Simulation summary

Within r2SCAN meta-GGA, yttrium oxyselenide in P-3m1 is found to have a formation energy of -3.42 eV/atom.
Within r2SCAN+U, CuMo₂O₈Zn in P1 is found to have a formation energy of -1.71 eV/atom.
Within r2SCAN+rVV10, palladium phosphide sulfide in Pbcn is found to have a formation energy of -0.51 eV/atom.
Co₂O₅Zn in C2/m was studied in GGA-PBEsol, where its formation energy equals -1.01 eV/atom.
Within r2SCAN meta-GGA, AgIn₃Sb₂Te₂ in P-4m2 is found to have a formation energy of -0.30 eV/atom.
Within r2SCAN meta-GGA, BCu₂GaS₄ in I-4 is found to have a formation energy of -0.57 eV/atom.
AlH₅Sr in Pbcm was studied in r2SCAN meta-GGA, where its formation energy equals -0.40 eV/atom.
Within r2SCAN+rVV10, Ca2Al2Sn2O9 in Pbcn is found to have a formation energy of -2.85 eV/atom.
IrSb₂ in P2₁/c was studied in r2SCAN meta-GGA, where its formation energy equals -0.43 eV/atom.
CeGe₅Ru in I4/mcm was studied in r2SCAN meta-GGA, where its formation energy equals -0.40 eV/atom.
Within r2SCAN+rVV10, Ca₂GaS₅Sb in Pnma is found to have a formation energy of -1.33 eV/atom.
Within r2SCAN meta-GGA, LiScSe₂ in R-3m is found to have a formation energy of -1.83 eV/atom.
As₂Fe₄Zr in Pnnm was studied in r2SCAN meta-GGA, where its formation energy equals -0.36 eV/atom.
Within r2SCAN meta-GGA, Al₂CNOSc in R-3m is found to have a formation energy of -1.81 eV/atom.
Mg2TeO5 in Cmcm was studied in r2SCAN meta-GGA, where its formation energy equals -2.08 eV/atom.
Within r2SCAN+U, Ca2FeAlO5 in Ima2 is found to have a formation energy of -2.92 eV/atom. Measurements on it find a formation enthalpy of -5080 kJ/mol for Ca4Al2Fe2O10, or -2.925 eV/atom (298 K).